HSE06-D3(BJ) gives the band of the Si-O stretch of OH bonded to Si (mixed with the motion of the slab's own bonds; 3 modes per cell) at the reacting site after the step O-H* + SiMe3(NMe2) → O-SiMe3* + HNMe2 on hydroxylated α-cristobalite SiO₂(101) (single silanols, 4.9 OH/nm²) (A_cell = 1.6 nm²) (remark: the product may have lower forms) a d_avg of the bonds involved in the stretching mode of 1.621 Å.